Computed values

In the lab, unstrained PbSe (cubic, Fm-3m) shows a bulk modulus of 47.7 GPa (from single-crystal elastic constants). r2SCAN predicts that PbSe (Fm-3m) (on the lattice of PbS) has a bulk modulus B of 83 GPa.